We ran transition-state theory on optB88-vdW//r2SCAN+rVV10 on the reaction MoOCl4 → MoOCl3* + Cl* on (2×2)-O/Ru(0001) with 1/4 ML of O at hcp sites (1.01 nm² surface unit cell, gas-phase pressure of 10 Pa) (remark: r2SCAN+rVV10 missed its lab check on sticking probabilities; an upper limit; no saddle was found) and found that its base-10 logarithm of the per-site net rate in s⁻¹ at 150 °C, assuming no competing reactions is 4.2, its base-10 logarithm of the per-site net rate in s⁻¹ at 250 °C, assuming no competing reactions is 4.2, its base-10 logarithm of the per-site net rate in s⁻¹ at 350 °C, assuming no competing reactions is 4.1 and its base-10 logarithm of the per-site net rate in s⁻¹ at 450 °C, assuming no competing reactions is 4.1.
When the reaction Si-H* + Si2H6 → Si-SiH3* + SiH4 on Si(110), with one H on each top Si atom (1.25 nm² cell, gas at 10 Pa) is calculated with transition-state theory on ωB97M-V//r2SCAN+rVV10 (remark: r2SCAN+rVV10 missed its lab check on sticking probabilities), the base-10 logarithm of the per-site net rate in s⁻¹ at 150 °C, assuming no competing reactions is -28.1, the base-10 logarithm of the per-site net rate in s⁻¹ at 250 °C, assuming no competing reactions is -22.6, the base-10 logarithm of the per-site net rate in s⁻¹ at 350 °C, assuming no competing reactions is -18.8 and the base-10 logarithm of the per-site net rate in s⁻¹ at 450 °C, assuming no competing reactions is -16.1.